Computed values

Calculations on Al in place of one Si atom in the top plane of the Co/Si-terminated CoSi(100) surface with RPBE on rescaled rev-vdW-DF2 geometries (remark: the same calculation in rev-vdW-DF2 missed its lab check on pure metals; the clean slab may be magnetic) yield an energy to replace one silicon atom with aluminum using the elemental solids as reservoirs of 0.22 eV.

Calculations on the CsCl-type RuSi(110) slab with one Ge-for-Si substitution 4.2 Å below its Ru/Si-terminated surface with BEEF-vdW on rescaled rev-vdW-DF2 geometries (remark: the same calculation in rev-vdW-DF2 missed its lab check on pure metals) yield an energy to replace one silicon atom with germanium using the elemental solids as reservoirs of 0.96 eV.